First-principles data

HSE06 on r²SCAN geometries gives an O atom (bonded to 1 Ga and 3 Zn; 3.03 Å from the defect) at an O vacancy (charge 0; the missing O was bonded to 1 In, 1 Ga and 1 Zn; nearest metals Ga at 1.5 Å, Zn at 1.7 Å, In at 2.3 Å, Zn at 3.0 Å and Zn at 3.2 Å) in low-density amorphous structure of InGaZnO₄ at 5.24 grams per cubic centimetre (remark: such values missed their lab check; a learned potential made the glass; the structure isn't a minimum in HSE06) a ¹⁷O C_Q of 2.98 MHz.